Computed values

* β-In0.25Ga1.75O3/β-Ga2O3 heterojunction (substrate: β-Al0.25Ga1.75O3(010)): a dielectric-dependent hybrid + spin-orbit coupling (remark: this method failed a lab check: barrier for holes) ΔEv (β-In0.25Ga1.75O3 relative to β-Ga2O3) -0.0127 eV